Calculated properties

Task: estimate the PBEsol result for NbPt$_{2}$Ni (I4/mmm) (cell parameters taken from HfPt$_{2}$Ni).
Answer: bulk modulus B 220 GPa

Task: estimate the EAM (force field) result for Co$_{4}$Ni$_{3}$ (I4/mmm).
Answer: bulk modulus B 179 GPa

Q: What does PBEsol give for defect zinc-blende Si$_{3}$P$_{4}$?
A: The bulk modulus B is 74 GPa.

Task: estimate the HSE06 result for RbCdBiBr$_{6}$ (P312) (cell parameters taken from CsCdBiBr$_{6}$).
Answer: bulk modulus B 8 GPa

Q: What does PET-OMAD-S (machine-learned potential) give for Ti$_{3}$Mo$_{5}$ (Imm2)?
A: The bulk modulus B is 183 GPa.

Q: What does PBEsol give for TiAgCuAl (F-43m) (on the lattice of ScAgCuAl)?
A: The bulk modulus B is 95 GPa.

Task: estimate the EAM (force field) result for Co2Pd2Ni3 (Cm).
Answer: bulk modulus B 159 GPa

Task: estimate the MACE-MPA-0 (machine-learned potential) result for Ir$_{2}$Pt$_{3}$Ni$_{2}$ (R3m).
Answer: bulk modulus B 269 GPa

Task: estimate the PET-MAD-S 1.6 (machine-learned potential) result for Nb4Ag3 (P6/mmm).
Answer: bulk modulus B 122 GPa

Q: What does MACE-MPA-0 (machine-learned potential) give for Ti$_{3}$S$_{5}$ (C2/c)?
A: The bulk modulus B is 74 GPa.

Q: What does SevenNet-l3i5 (machine-learned potential) give for CuZnTe2 (P3m1)?
A: The bulk modulus B is 45 GPa.

Task: estimate the PBEsol result for Sc$_{4}$SbS$_{3}$ (Pmm2).
Answer: bulk modulus B 93 GPa

Q: What does rVV10 give for C$_{24}$H$_{10}$F$_{24}$N$_{10}$Ir$_{2}$ (P$\bar{1}$)?
A: The bulk modulus B is 11 GPa.

Task: estimate the HSE06 result for Cs$_{2}$KHfOF$_{5}$ (I4mm).
Answer: bulk modulus B 32 GPa

Q: What does r2SCAN+D3(BJ) give for MoVS$_{2}$Se$_{2}$ (P$\bar{6}$m2)?
A: The bulk modulus B is 49 GPa.

Task: estimate the PET-MAD-S 1.6 (machine-learned potential) result for Mg$_{4}$AgAl$_{3}$ (P4/mmm).
Answer: bulk modulus B 57 GPa

Q: What does MACE-MPA-0 (machine-learned potential) give for TaNi$_{3}$AlGa (Pmma)?
A: The bulk modulus B is 177 GPa.

Q: What does PET-OMat-S (machine-learned potential) give for HgTi2C (R-3m)?
A: The bulk modulus B is 124 GPa.

Task: estimate the SevenNet-l3i5 (machine-learned potential) result for Pb$_{4}$CdS$_{3}$Se$_{2}$ (R3m).
Answer: bulk modulus B 46 GPa

Task: estimate the PET-OMat-S (machine-learned potential) result for SrPdPb$_{3}$ (I4mm) (cell parameters taken from SrPdSn$_{3}$).
Answer: bulk modulus B 74 GPa

Task: estimate the r2SCAN result for YRu2Cu3 (P6/mmm).
Answer: bulk modulus B 159 GPa

Q: What does rVV10 give for C4Cl3CoO4Ge (R3) (on the lattice of C4Cl3CoO4Si)?
A: The bulk modulus B is 12 GPa.

Q: What does PBEsol give for Pb$_{4}$GeTe$_{5}$ (R$\bar{3}$m)?
A: The bulk modulus B is 47 GPa.

Q: What does PET-MAD-S 1.6 (machine-learned potential) give for Lu3O4I (P4/mmm)?
A: The bulk modulus B is 82 GPa.